First-principles data

formula & symmetry & case & theory & remark & result \\
\hline
rhombohedral Li₂SiTeO₆ & R3 & neutral Si vacancy defect (VSi), 70-atom cell & PBE0-1/3 & - & theoretical gap between filled and empty levels 0.000 eV; net spin moment of the cell 4 μB; largest spin moment on one atom 0.743 μB \\
rhombohedral MoCs₃O₃F₃ & R3 & Cl atom occupying an O lattice site (ClO), 1 in 9 & B3LYP & - & theoretical gap between filled and empty levels 2.965 eV; net spin moment of the cell 1 μB \\
chalcostibite copper antimony disulfide & Pnma & Si atom occupying a S lattice site (SiS) (3-fold site), 1 in 16 & PBEsol & - & theoretical gap between filled and empty levels 0.000 eV \\
pyrite-type SiN₂ & - & Ti atom occupying a Si lattice site (TiSi), 1 in 16 & PBEsol+SOC & - & theoretical gap between filled and empty levels 1.768 eV \\
U2SiGeO7N & P1 & close pair & HSE06 & - & theoretical gap between filled and empty levels 0.985 eV; net spin moment of the cell 6 μB; largest spin moment on one atom 1.638 μB \\
tetragonal CaBaTe₄ & P4/nbm & Na atom occupying a Ca lattice site (NaCa), 1 in 8 & PBEsol & - & theoretical gap between filled and empty levels 0.000 eV \\
monoclinic TiHfPb₂O₆ & Cm & neutral O vacancy defect (VO) (site 4 of 4), 30-atom cell & HSE06 & - & theoretical gap between filled and empty levels 1.636 eV \\
Cs2AgCuO4 & Amm2 & neutral Cu vacancy, 32-atom cell & r2SCAN+rVV10 & - & theoretical gap between filled and empty levels 0.479 eV \\
tetragonal PdCaBN & P4/nmm & - & r2SCAN+SOC & - & theoretical gap between filled and empty levels 0.000 eV \\
orthorhombic ZnSr₂Sb₂ & Ibam & Te atom occupying a Sb lattice site (TeSb), 1 in 12 & N12 & - & theoretical gap between filled and empty levels 0.000 eV \\
triclinic CoBaP₂O₇ & P1̄ & - & PBEsol & doubtful: two programs disagree under PBEsol & theoretical gap between filled and empty levels 0.458 eV \\
monoclinic Cd₅S₂Se₂Te & Cm & Sb atom occupying a Te lattice site (SbTe), 1 in 4 & HSE06 & - & theoretical gap between filled and empty levels 0.000 eV \\
trigonal Zn₇HgS₄Te₄ & P3m1 & Bi atom occupying a Te lattice site (BiTe) (site 4 of 4), 1 in 12 & MS-B86bl & - & theoretical gap between filled and empty levels 0.000 eV \\
tetragonal MoCs₂OBr₅ & I4mm & F atom occupying an O lattice site (FO), 1 in 4 & HSE06 & - & theoretical gap between filled and empty levels 1.711 eV; net spin moment of the cell 1 μB; largest spin moment on one atom 0.719 μB \\
rhombohedral YLaO₂ & R3̄m & - & HSE06 & - & theoretical gap between filled and empty levels 0.000 eV \\
monoclinic MoW₃S₅Te₃ & Pm & N atom occupying a S lattice site (NS) (site 4 of 5), 1 in 10 & HSE06+D3(BJ) & - & theoretical gap between filled and empty levels 0.000 eV \\